Computed values

linear response in PBEsol gives CaLaAl2Si2 [P-6m2] an electron-phonon coupling λ of 0.75.